Simulation summary

formula, case, theory, remark, deformation energy of the surface [eV], deformation energy of the adsorbate [eV], interaction energy of the deformed adsorbate and surface [eV], nonlocal dispersion term of the adsorption energy [eV]
SiMe3(OEt) adsorbed on amorphous SiO2 with 2.1 OSiMe3 and 2.1 OH per nm², "adsorbed as the whole molecule, 0.69 per square nanometre", r²SCAN+rVV10, "one small patch, and a learned potential made the glass; the surface is metastable, as it has a lower form", 0.21, 0.02, -1.25, -0.54